Calculated properties

Formula; Space group; Method; Theoretical bandgap [eV]
lanthanum arsenide (LaAs); F-43m; LAK; 1.79
Al2GeSiO7; Cm; GLLB-SC; 6.62